r2SCAN+rVV10//rev-vdW-DF2 predicts that the reaction Ru(C2H5)Cp(CO)2* → Ru(CH3CH)Cp(CO)2* + H* on Ru(10-15) precovered with 11.8 H per nm² (1.69 nm² cell) (remark: the same calculation in rev-vdW-DF2 missed its lab check on clean surfaces' barriers; the top lies below the separated reactants or products) has an activation barrier relative to the adsorbed reactant of -0.04 eV and an ETS − E(gas-phase reactant) of -2.63 eV.

RPBE at r2SCAN's lattice gives N_O–Na_Mg in MgO (charge +4, Cs symmetry) a mean N–O distance (defect N to 3 O neighbours) of 1.457 Å and a mean Na–O distance (defect Na to 3 O neighbours) of 2.095 Å.

r2SCAN+rVV10 gives the band of the umbrella of CH3 bonded to C (mixed with the wag of CH2 bonded to C and N; 4 modes per cell) at the reacting site after the step N-H* + Hf(NEtMe)4 → N-Hf(NEtMe)3* + HNEtMe on AlN(10-10) fully covered with Al–NH2 and N–H groups (one adsorbate per top-layer Al or N) (0.9 nm² cell) (remark: not checked against measurements; noisy force constants; the product may have lower forms) an IR intensity per cell from the dynamic dipole normal to the surface of 1.1 km/mol.

rev-vdW-DF2 predicts that Ir/Ir(100) (1.19 nm² cell) has a work function Φ at 0.8 nm⁻² of 5.51 eV, an adsorbate Bader charge, averaged over the adlayer, at 0.8 adsorbates/nm² of -0.08 e, a work function Φ at 13.4 nm⁻² of 5.81 eV and an adsorbate Bader charge, averaged over the adlayer, at 13.4 adsorbates/nm² of -0.06 e.